Calculated properties

## orthorhombic CsVTeO6 (Ima2)
r2SCAN results
shear modulus of elasticity: 78 GPa
modulus of elasticity: 191 GPa

## pyrochlore Tm2Mn2O7
r2SCAN+U results
shear modulus of elasticity: 128 GPa
modulus of elasticity: 322 GPa

## rhombohedral ZrCo2Be (R-3m), no spin
PBE results
shear modulus of elasticity: 32 GPa
modulus of elasticity: 88 GPa

## LiEuSb (P63/mmc)
r2SCAN results
shear modulus of elasticity: 25.2 GPa
modulus of elasticity: 61 GPa

## cubic Cs2AgLuCl6 (Fm-3m)
r2SCAN results
shear modulus of elasticity: 11 GPa
modulus of elasticity: 29 GPa

## perovskite YTiO3
PBE results
shear modulus of elasticity: 78 GPa
modulus of elasticity: 205 GPa

## groutite (manganese(III) oxyhydroxide)
r2SCAN+rVV10 results
shear modulus of elasticity: 59 GPa
modulus of elasticity: 148 GPa

## orthorhombic YZr2CuGa2 (Cmcm)
r2SCAN results
shear modulus of elasticity: 49 GPa
modulus of elasticity: 126 GPa

## monoclinic ordered HoOBr0.6Cl0.4 (C2/m)
r2SCAN+rVV10 results
shear modulus of elasticity: 22 GPa
modulus of elasticity: 56 GPa

## tetragonal Ti2CO (I41/amd)
r2SCAN results
shear modulus of elasticity: 168.5 GPa
modulus of elasticity: 410 GPa

## Mn4Si3S (R3)
PBE results
shear modulus of elasticity: 82 GPa
modulus of elasticity: 214 GPa

## Si4ON4 (Pmm2)
r2SCAN results
shear modulus of elasticity: 91 GPa
modulus of elasticity: 236 GPa

## MnNiAs (F-43m)
r2SCAN results
shear modulus of elasticity: 50 GPa
modulus of elasticity: 132 GPa

## orthorhombic TiCuAl (Cmcm)
r2SCAN results
shear modulus of elasticity: 88 GPa
modulus of elasticity: 217 GPa

## ThPdSn (Pnma)
r2SCAN results
shear modulus of elasticity: 42 GPa
modulus of elasticity: 112 GPa

## hexagonal LiMo3C2O2 (P63/mmc)
r2SCAN results
shear modulus of elasticity: 161 GPa
modulus of elasticity: 394 GPa

## tetragonal ordered Mg0.5Zn0.5Pd (I4/mmm)
r2SCAN results
shear modulus of elasticity: 54 GPa
modulus of elasticity: 143 GPa

## BaGaSn (P63/mmc)
r2SCAN results
shear modulus of elasticity: 28 GPa
modulus of elasticity: 68 GPa

## tetragonal V4CrC4 (I4/m)
r2SCAN results
shear modulus of elasticity: 169 GPa
modulus of elasticity: 404 GPa

## LaEuMg (I4mm)
PBE results
shear modulus of elasticity: 17 GPa
modulus of elasticity: 41 GPa

## triclinic NaLu2OF5 (P1)
r2SCAN results
shear modulus of elasticity: 59.9 GPa
modulus of elasticity: 153 GPa

## orthorhombic iron diarsenide (Pnnm)
r2SCAN results
shear modulus of elasticity: 127 GPa
modulus of elasticity: 297 GPa

## tetragonal Ba2ZnF6 (I4/mmm)
r2SCAN results
shear modulus of elasticity: 30 GPa
modulus of elasticity: 79 GPa

## hexagonal Na2CdSn (P63/mmc)
r2SCAN results
shear modulus of elasticity: 20.6 GPa
modulus of elasticity: 49 GPa